When Sr4BrCl7 (P-43m) is calculated with DFT-r2SCAN, the atomic volume is 29.2 Å^3/atom. We ran SevenNet-l3i5 (machine-learned potential) on Hf2S (P63/mmc) (+2.4% uniaxial strain along [11-20]) and found that its atomic volume is 19.7 Å^3/atom.